Calculated properties

Cs2SrZn2Se4 (C2/m), (010) surface, 8.4 Å film by GGA-PBEsol => surface energy γ 0.45 J m⁻²